Nb4N3 [#139], hydrogen trapped by the nitrogen vacancy, lowest-energy N site, H coordinated to 6 Nb | r²SCAN | minimum H-Nb distance: 2.11 Å | d(H–V_N) with the vacancy at the nearest ideal N site: 0.00 Å